Simulation summary

RaSrSnO4 (radium strontium tin oxide) (P4/nmm) was studied in r²SCAN, where its density equals 7.29 g/cm³, its energy above competing phases equals 10 meV/atom and its cohesive energy equals 5.11 eV/atom.